First-principles data

When the reaction O-H* + LaCp3 → O-La(C5H5)2* + CpH (LaCp3 = tris(cyclopentadienyl)lanthanum) at a full inhibitor layer of (dimethylamino)trimethylsilane (bound by SiMe3(NMe2) + H* → SiC3H9* + C2H7N; 2.5 per nm²) on OH-terminated amorphous HfO$_{2}$ (6.7 OH nm⁻²) (A = 1.19 nm², P = 10 Pa) is calculated with transition-state theory on HSE06-D3(BJ)//r2SCAN+rVV10 (remark: not checked against measurements; one patch of a glass that a learned potential made; with estimated vibrations), the log10 of the site-normalised net rate (s⁻¹) at 150 °C, parallel reactions not considered is -14.1, the log10 of the site-normalised net rate (s⁻¹) at 250 °C, parallel reactions not considered is -11.6 and the log10 of the site-normalised net rate (s⁻¹) at 350 °C, parallel reactions not considered is -10.1.

When the reaction O-[C6H15Si]* + Ru(EtCp)2 → O-Ru(EtCp)* + [C6H15Si]EtCp (Ru(EtCp)2 = bis(ethylcyclopentadienyl)ruthenium) at a full inhibitor layer of (tert-butyl)(dimethylamino)dimethylsilane (bound by SiMe2(tBu)(NMe2) + H* → SiC6H15* + C2H7N; 2.1 per nm²), less one molecule per cell, on OH-terminated amorphous SiO$_{2}$ (4.1 OH nm⁻²) (A = 1.45 nm², P = 10 Pa) is calculated with transition-state theory on optB88-vdW//r2SCAN+rVV10 (remark: not checked against measurements; from a constrained structure, not a true saddle; one patch of a glass that a learned potential made; the final products' energy is unknown; the slab has a lower form; with estimated vibrations), the log10 of the site-normalised net rate (s⁻¹) at 150 °C, parallel reactions not considered is -50.3, the log10 of the site-normalised net rate (s⁻¹) at 250 °C, parallel reactions not considered is -41.2 and the log10 of the site-normalised net rate (s⁻¹) at 350 °C, parallel reactions not considered is -35.1.

We ran transition-state theory on r2SCAN+rVV10 on the reaction Mo(PhEt)2 → Mo(PhEt)* + PhEt (Mo(PhEt)2 = bis(ethylbenzene)molybdenum) on TiN(111), with a full layer of O in the places of the next N, and H on one O in three (1.62 nm² cell, gas at 10 Pa) (remark: this method missed its lab check on sticking probabilities; from a constrained structure, not a true saddle; its electronic state is in doubt; with estimated vibrations) and found that its log10 of the site-normalised net rate (s⁻¹) at 150 °C, parallel reactions not considered is -21.7, its log10 of the site-normalised net rate (s⁻¹) at 250 °C, parallel reactions not considered is -17.5, its log10 of the site-normalised net rate (s⁻¹) at 350 °C, parallel reactions not considered is -14.8 and its log10 of the site-normalised net rate (s⁻¹) at 450 °C, parallel reactions not considered is -12.9.

When the reaction C6H13S* → C6H13* + S* at a full inhibitor layer of hexanethiol (bound by HexSH → C6H13S* + ½ H2; 6.1 per nm²) on clean (110) facet of W (in-plane cell area 1.48 nm²) is calculated with transition-state theory on r2SCAN+rVV10 (remark: this method missed its lab check on layers' densities and losses; the loss may only thin the layer; the product can fall back, so it assumes a further step that takes 1 s; the products may lie far above their lowest places; the reference surface relaxed to a lower form; with estimated vibrations), the log10 of the site-normalised net rate (s⁻¹) at 150 °C, parallel reactions not considered is 1.9, the log10 of the site-normalised net rate (s⁻¹) at 250 °C, parallel reactions not considered is 1.5, the log10 of the site-normalised net rate (s⁻¹) at 350 °C, parallel reactions not considered is 1.2 and the log10 of the site-normalised net rate (s⁻¹) at 450 °C, parallel reactions not considered is 0.9.